r²SCAN run on RbK₂OCl (P4/mbm) finished: hole mass (harmonic mean over directions) = 1.245 m_e, shear modulus (Hill average) = 11.64 GPa, Young's modulus (Hill average) = 29.54 GPa, elastic constant C11 = 32.67 GPa, elastic constant C12 = 14.67 GPa